crystal	system	method	electron affinity (EA) [eV]	measured
monoclinic HfO2	(001) face, 5.2 Å film	PBE	2.93	HfO2 (phase not stated): electron affinity = 2.5 eV